According to DFT-HSE06, Sn2OI2 (C2/m) has a formation energy of -0.8 eV per atom.